{"compound": "Ta3Se2", "space_group": "I4/mmm, tetragonal", "method": "HSE06", "computed band gap E_g [eV]": 0.00}
{"compound": "Cs2KRbAu4Se4", "space_group": "Imm2, orthorhombic", "system": "-2% [100] uniaxial strain", "method": "HISS", "computed band gap E_g [eV]": 2.84}
{"compound": "TiMoS3Te", "space_group": "P3m1, trigonal", "method": "HISS", "computed band gap E_g [eV]": 0.00}
{"compound": "chalcopyrite CuGaTe2", "system": "+1.5% [001] uniaxial strain, lateral dimensions fixed", "method": "HSE06", "computed band gap E_g [eV]": 1.27, "lab value": "unstrained CuGaTe2 (chalcopyrite, I-42d): band gap 1.23 eV"}
{"compound": "ScGaAl2N4", "space_group": "Cmmm, orthorhombic", "system": "+1.5% [100] uniaxial strain, lateral dimensions fixed", "method": "PBEsol", "computed band gap E_g [eV]": 2.04}
{"compound": "Mo2IrRh", "space_group": "P4/mmm, tetragonal", "method": "revTPSS", "computed band gap E_g [eV]": 0.00}
{"compound": "tetragonal perovskite KNbO3", "system": "+2% [001] uniaxial strain", "method": "LDA", "computed band gap E_g [eV]": 1.56}
{"compound": "L12 HfIr3", "method": "HSE06", "computed band gap E_g [eV]": 0.00}
{"compound": "gamma′-Ni4N", "system": "(001)-plane biaxial strain: +1.2%", "method": "r2SCAN", "computed band gap E_g [eV]": 0.00}
{"compound": "2H-CrS2", "system": "strained +5.4% in shear between [11-20] and [0001]", "method": "r²SCANh", "computed band gap E_g [eV]": 1.30}
{"compound": "ZrV2S2Se4", "space_group": "C2, monoclinic", "method": "HSE06", "computed band gap E_g [eV]": 0.00}
{"compound": "Ta2W3", "space_group": "R-3m, rhombohedral", "method": "LDA", "computed band gap E_g [eV]": 0.00}